* Pb2SeTe (Pmmn), neutral Te-on-Se antisite, 32-atom cell, from the pure elements: HSE06 (remark: doubtful: it includes the strain energy of another functional's geometry) defect formation enthalpy ΔHf 0.31 eV
* YAlCO (P63mc): MACE-MPA-0 (machine-learned potential) Hill-averaged shear modulus GH 96.06 GPa, modulus of elasticity (Hill average) 240.1 GPa, second-order elastic constant C11 302.4 GPa, second-order elastic constant C12 102.0 GPa, second-order elastic constant C13 97.81 GPa, second-order elastic constant C33 246.4 GPa